product complex of the gas-phase ligand exchange Rh(hfac)(CO)2 + SiH2Cl2 → RhH(CO)2 + SiHCl2OC(CF3)(CHC(CF3)(O)), singlet; hfac: hexafluoroacetylacetonate by PW6B95-D3(BJ)//ωB97X-D3(BJ) (remark: not checked against measurements) => enthalpy minus the summed enthalpies of the isolated reactants, all at 298 K 16.6 kJ mol⁻¹
1L AgSbP2S6 (CuInP2S6 prototype), relaxed from a polar start by GGA-PBEsol (remark: not checked against measurements; another form is lower than the polar one) => valence band maximum with respect to the top-surface vacuum level -5.767 eV, conduction band minimum relative to the top vacuum level -4.115 eV
gas-phase reaction V(SiMe3)Cl3 → VCl3 + SiMe3 by ωB97M-V//PBE0-D3(BJ) (remark: not checked against measurements) => Δ_rG (700 K, 1 bar) 34 kJ mol⁻¹
amorphous SnO2 with one added La atom, charge +3, mean over cells by HSE06 on r2SCAN geometries (remark: not checked against measurements; a learned potential made the glass) => E_m for migration 10 Å away from the lowest-energy site 4.94 eV
SiHCl3* → SiHCl2* + Cl* on Br-precovered, Si-terminated TaSi2(10-12) (7.9 Br/nm²), 1.53 nm² cell by r2SCAN+rVV10//rev-vdW-DF2 (remark: the same calculation in rev-vdW-DF2 missed its lab check on clean surfaces' barriers; the surface itself rearranges; the layer has a lower arrangement that the search missed; the layer rearranges into a higher form than its reference, and a lower one may exist; may include a further rebuilding of the surface; only an estimate, as no saddle converged) => forward barrier E_a,fwd, referenced to the adsorbed reactant 2.72 eV
p(2×2) buckled-dimer model of the bare Si0.5Ge0.5(100) surface, one impact of a neutral 50 eV Ar atom, incident at 75° from the normal, on a line that passes 1.37 Å from Ge 1.4 Å below the top and 1.78 Å from Si 0.9 Å below the top, slab at 0 K, depths below the host's highest atom, negative above it by r2SCAN molecular dynamics (remark: one trajectory, not a mean) => ΔE_pot at 201.9 fs 1.90 eV, ΔE_pot at 242.6 fs 1.58 eV
splitting of IrCl(CO)3* into IrCl(CO)2* and CO* on the (111) face of iridium with preadsorbed silicon at 7.8 × 10¹⁴ cm⁻², 1.03 nm² cell by rev-vdW-DF2 (remark: this method missed its lab check on clean surfaces' barriers; the barrier may be far too high, as the path may not begin at the reactant's lowest pose; only an estimate, as no saddle converged) => energy of the activated complex relative to the reactant in the gas phase -1.84 eV, E_TS(covered) − E_TS(clean), both relative to the gas phase 1.47 eV
LiF (Fm-3m), in shear on (110) along [1-10], other stresses relaxed by RPBE (remark: past the first instability in r2SCAN) => τ_true(γ = 28%) 2.89 GPa
In2O3 (Ia-3) at a substitutional I doping level of 1.9×10²¹/cm³ (4.17% of O positions), periodic array of neutral dopants, at the undoped r2SCAN lattice, no spin-orbit coupling by r²SCAN (remark: the same calculation in HSE06 missed its lab check) => calculated change in E_g on adding as many electrons to the undoped host in jellium -0.041 eV, optical bandgap increase of the undoped host with as many excess electrons in a homogeneous neutralizing background 1.685 eV, electron optical effective mass (undoped host, same electron concentration, jellium background) 0.462 m_e, unscreened ω_p of the jellium-compensated pristine host at equal electron concentration 2.39 eV
hydrogen interstitial (H_i) in amorphous In-Si oxide with In:Si = 14:1, 152-atom sample no. 2, Fermi level at the conduction band minimum, against ½H2 by HSE06 (relaxed in HSE06) (remark: a learned potential made the glass; not checked against measurements) => formation energy of the energetically most favourable site, charge +1 -1.44 eV, E_form at the most stable site (q = -1, hydride only for q = -1) 1.12 eV
Ta5N6 (P63/mcm), C_i diffusion, at rest C takes a site of N and pushes that atom out, in the fastest direction, within the (001) plane by r2SCAN+rVV10 + harmonic transition-state theory on rescaled r2SCAN geometries and vibrations (remark: not checked against measurements; the real crystal is probably full of vacancies, unlike this ideal one; most of the impurity would be trapped at vacancies, so a measured diffusivity would be lower) => common logarithm of the diffusion constant in m² s⁻¹ at 100 °C -48.7, common logarithm of the diffusion constant in m² s⁻¹ at 400 °C -29.4, common logarithm of the diffusion constant in m² s⁻¹ at 800 °C -20.4, apparent activation energy of the diffusion coefficient at 400 °C 3.22 eV, common logarithm of the diffusion frequency factor D₀ in m²/s at 400 °C -5.2
a free-standing (101) film of 4 cation layers cut from polar orthorhombic (Pca21) ZrO2, polar axis c, with 1 × (F⁻ added on the positive face and O replaced by F on the negative face) per 37 Å² cell by r2SCAN on r2SCAN+rVV10 geometries (remark: not checked against measurements; the bare film is only metastable) => reaction energy ΔE_r of the bare film with HF, releasing H2O, per pair of charges placed on the faces (negative if exothermic) -3.461 eV
the reaction BH3* → BH2* + H* on Mo(321) precovered with 3.0 (CH3)3CN per nm², 1.67 nm² cell by rev-vdW-DF2 (remark: this method missed its lab check on clean surfaces' barriers; the layer rearranges into a lower form than its reference; the layer has a lower arrangement that the search missed; counts from the reactant's rearranged layer; the search may have missed a lower arrangement of the layer) => forward barrier E_a,fwd, referenced to the adsorbed reactant 0.01 eV, reverse barrier referenced to the products adsorbed separately 0.71 eV
ZrO2:(Ca,Nb) in the polar Pca2₁ phase, on 6.25% and 12.5% of cation sites respectively, stress-free, one quasi-random Zr26Nb4Ca2O64 cell by r²SCAN (remark: not checked against measurements) => average high-frequency dielectric constant ε_∞ 5.12
monoclinic HfO2, defect pair of an yttrium substitutional on hafnium and a titanium substitutional on hafnium, charge 0, spin 1/2, about C1 symmetry, nucleus: Hf with 7 O at 2.01 to 2.28 Å, 2.16 Å from the atom with the most spin by r2SCAN on HSE06 geometries (remark: a lower, rearranged state exists; the isotropic part lacks core polarization) => A_iso(¹⁷⁷Hf) -14.3 MHz, axial part (A∥ − A_iso)/2 of the ¹⁷⁷Hf hyperfine tensor 0.56 MHz
bare In2O3(111) in the bixbyite structure, band of the skeletal bend at Mo bonded to Cl and three O (mixed with the skeletal bend at In bonded to six O; one mode per cell) at the reacting site after the step MoO2Cl2 → MoO2Cl* + Cl*, 1.8 nm² cell by GGA-PBEsol (remark: not checked against measurements; other bonds also changed, which the equation doesn't show; the product may have lower forms) => infrared intensity per cell for polarization perpendicular to the surface 0.1 km/mol
beta-Si3N4 (P63/m), Hf on Si's site next to Mg on Si's site, net spin 0 μB at charge 0 and 1 μB at charge -1 by DD-r2SCAN (remark: one vibration describes it poorly; such values missed their lab check) => effective phonon frequency ħΩ for charge state 0 in the 0/-1 configuration coordinate diagram 83 meV, Huang–Rhys factor on the q = -1 potential energy surface, starting from the q = 0 structure 100, effective phonon frequency ħΩ for charge state -1 in the 0/-1 configuration coordinate diagram 35 meV, 0 K emission peak width (FWHM) for capture of a CBM electron by the 0 charge state 0.68 eV
aqueous half-reaction [Ru(NH3)5(H2O)2]⁴⁺ + e⁻ ⇌ [Ru(NH3)5(H2O)]³⁺ + H2O by ωB97M-V/C-PCM//B3LYP-D4 with no outer waters and a literature proton hydration energy (remark: the same calculation in ωB97M-V/SMD missed its lab check) => standard electrode potential vs SHE 3.34 V
thermal ALD of Rh on Rh(100) from Rh(C2H4)2Cp, then O2, then H2, doses: 10 Pa for 2 s then 100 Pa for 10 s then 100 Pa for 10 s, with 5 s purges by a mean-field microkinetic model on rev-vdW-DF2 (worse than guessing on published processes) (remark: this model missed its lab check; the precursor already loosens a ligand as it lands; the model has no sink for the precursor's carbon, so any that stays limits growth; saturation is unsure, as dense layers rebuild the surface; no growth of Rh, with solid C favoured; that may be false, as this functional puts deposition too far uphill) => net Rh gain per ALD cycle at a substrate temperature of 100 °C 0.00 atoms/nm²
freestanding Hf0.5Zr0.5O2 membrane with (-111) faces and 6 cation layers, derived from the monoclinic P21/c polymorph, Hf and Zr in alternate planes, bare, doped with 1 N for O and 1 F for O per 44 Å² cell, dopants in the second cation layer by one-shot HSE06 on r2SCAN+rVV10 orbitals and geometries (remark: not checked against measurements; the k-mesh can miss a band edge) => ionisation energy at the face closer to the dopants 7.66 eV, ionisation potential of the surface furthest from the dopants 7.59 eV, EA (surface nearest the dopants) 2.50 eV, far-side electron affinity 2.42 eV, calculated bandgap (counting any surface states) 5.17 eV
slab model of the orthorhombic Pca21 ZrO2 (001) surface (free-standing, 6 cation layers), polar axis c, 1×2 cell, with 2 × (OH⁻ added on the positive face and H⁺ added on the negative face), doped with 1 Ce for Zr per 53 Å² cell, dopants in the outermost cation layer at the polarization's negative face by r2SCAN+rVV10 (remark: not checked against measurements) => average effective coordination number of Ce 5.6, average Ce bond length 2.269 Å, average net Bader charge per Ce atom 2.37 e, average change in bond vectors far from the dopants 0.01 Å
α-cristobalite SiO2(101) with 4.9 single silanols per nm², band of the O-H stretch of weakly hydrogen-bonded OH bonded to Si (one mode per cell) at the reacting site after the step O-H* + SiMe3(NC4H8) → O-SiMe2(NC4H8)* + CH4, 1.6 nm² cell by rev-vdW-DF2 (remark: such values missed their lab check in r2SCAN+rVV10; the product may have lower forms) => band position (harmonic approximation) 3559 cm⁻¹
amorphous In-Ga-Zn oxide (In:Ga:Zn = 1:1:2), In atom (bonded to 6 O; 3.72 Å from the defect) at an O vacancy holding one H (charge -1; as H on metal; the missing O was bonded to 1 In and 3 Zn; nearest metals Zn at 1.7 Å, In at 1.8 Å, Zn at 2.2 Å, Zn at 2.5 Å and Zn at 3.5 Å) by r²SCAN (remark: not checked against measurements; a learned potential made the glass; it may ionize in a larger cell; metals trap two of the electrons, and in HSE06 such forms are almost never as stable as charge +1; without the cell's charged background, about 0.2 eV higher per unit of positive charge; with the core hole its sign may differ) => initial-state In 1s binding energy relative to the average for indium in the defect-free film 0.10 eV, In 1s binding energy shift in the initial-state approximation, relative to the same atom without the defect 0.07 eV
4H-SiC (P63mc), Cl on C's site next to Ti on Si's site, 4H polytype, charge +2, spin 1/2, on the quasi-cubic site of C and the quasi-cubic site of Si, about Cs symmetry, nucleus: C with 4 Si at 1.86 to 1.89 Å, 4.02 Å from the atom with the most spin, mean of 2 alike by HSE => smallest-magnitude principal value of the ¹³C hyperfine tensor 11.7 MHz, middle principal component of the carbon-13 HFC tensor (ordered by magnitude) 11.9 MHz, ¹³C hyperfine principal value A_zz (largest in magnitude) 14.8 MHz, core spin-polarisation contribution to the ¹³C Fermi contact term -0.65 MHz